P on Ga's site in β-Ga2O3 (C2/m) (charge +2, on the Ga site with 4 O at 1.84 to 1.87 Å) was studied in r2SCAN (remark: such values missed their lab check, which had only other elements), where its initial-state Ga 2p core-level binding-energy shift relative to the perfect crystal, averaged over 2 atoms 3.0 Å from the defect center equals 1.03 eV, its Ga 2p binding energy shift from the defect-free crystal in the initial-state approximation, for one atom 3.3 Å from the defect centre (lower value of 2 site types at this distance) equals 0.69 eV, its Ga 2p BE(defective) − BE(pristine), initial state only, single atom, higher-valued of 2 kinds of site at 3.3 Å from the defect centre equals 0.86 eV, its initial-state Ga 2p core-level binding-energy shift relative to the perfect crystal, averaged over 3 atoms 3.4 Å from the defect center equals 0.87 eV and its defect-induced change in the 2p binding energy of one gallium atom 3.6 Å from the center of the defect (initial-state model, relative to the perfect crystal) equals 0.79 eV.
Within RPBE//rev-vdW-DF2, atomic H adsorbed on Ni/Si-terminated NiSi(111) precovered with 1.9 acac per nm² (1.54 nm² cell, acac: acetylacetonate) (remark: the same calculation in rev-vdW-DF2 missed its lab check on clean surfaces; the clean surface's cell may differ in width) is found to have a change in adsorption energy relative to the clean surface (positive = weaker binding) of 0.03 eV.
An In atom (neighbours O at 2.05, 2.07 and 2.14 Å; nearest metal Zn at 3.25 Å; 3.18 Å from the defect) with the most spin in its sphere at an O vacancy holding one H (charge 0; as H on metal; the missing O was bonded to 2 Ga and 2 Zn; nearest metals Ga at 1.7 Å, Zn at 2.5 Å, Ga at 2.9 Å, In at 3.3 Å and Zn at 3.5 Å) in low-density a-InGaZnO4 (ρ = 5.24 g/cm³) was studied in LAK on r²SCAN geometries (remark: not checked against measurements; a learned potential made the glass; the isotropic part lacks core polarization; this form is never the stable one in HSE06), where its isotropic hyperfine constant A_iso of ¹¹⁵In equals 5910 MHz, its principal hyperfine parameter Aii of ¹¹⁵In (smallest in magnitude) equals 5801 MHz, its intermediate-magnitude principal value of the ¹¹⁵In hyperfine tensor equals 5802 MHz and its principal value of A(¹¹⁵In) with the largest magnitude equals 6129 MHz.
Within r2SCAN, Zr_Si in zincblende SiGe (ordered alloy, lowest-energy configuration for each charge state) (remark: not checked against measurements) is found to have a lowest principal elastic dipole moment at charge 0 (positive sign: defect expands the lattice) of -6.8 eV, a median of the three elastic dipole tensor eigenvalues for the defect with charge 0 (positive when the crystal tends to expand) of 9.7 eV and a largest principal value of the elastic dipole tensor in charge state 0 (positive for lattice expansion) of 9.7 eV.